Simulation summary

When Hf₂CuGe (space group P2₁/m) is calculated with r²SCAN, the mean interband ε″ (800–2500 nm) is 28. We ran r²SCAN on Cu₂Ag₅Zn₄ (space group C2/m) and found that its mean interband ε″ (800–2500 nm) is 31. When CoPt₄ (space group I4/mmm) is calculated with r²SCAN, the mean interband ε″ (800–2500 nm) is 55. We ran r²SCAN on La2Ir5AlB2 (space group P4/mbm) and found that its mean interband ε″ (800–2500 nm) is 29. We ran r²SCAN on NbCo₂Ru (space group P4/mmm) and found that its mean interband ε″ (800–2500 nm) is 41. We ran r²SCAN on Sc8GeP3Te4 (space group R-3m) and found that its mean interband ε″ (800–2500 nm) is 4.2. We ran r²SCAN on NiRu3P4 (space group Pm) and found that its mean interband ε″ (800–2500 nm) is 21. We ran r²SCAN on Tm₃Ru (space group Pnma) and found that its mean interband ε″ (800–2500 nm) is 39. When Ca₂Ir₃Ge₄ (space group Cmce) is calculated with r²SCAN, the mean interband ε″ (800–2500 nm) is 37. When Ca₇Bi₃N₂ (space group I4/mmm) is calculated with r²SCAN+rVV10, the mean interband ε″ (800–2500 nm) is 7.1. When MoPt (space group Amm2) is calculated with r²SCAN, the mean interband ε″ (800–2500 nm) is 61. We ran r²SCAN on CoPd (space group Cmmm) and found that its mean interband ε″ (800–2500 nm) is 34. When HfNiCuAl (space group F4̄3m) is calculated with r²SCAN, the mean interband ε″ (800–2500 nm) is 33. We ran r²SCAN on Ni₂PtCu₅ (space group I4/mmm) and found that its mean interband ε″ (800–2500 nm) is 46. When MgPd₆In (space group I4mm) is calculated with r²SCAN, the mean interband ε″ (800–2500 nm) is 48. When Ti4InC2S (space group P-6m2) is calculated with r²SCAN, the mean interband ε″ (800–2500 nm) is 34.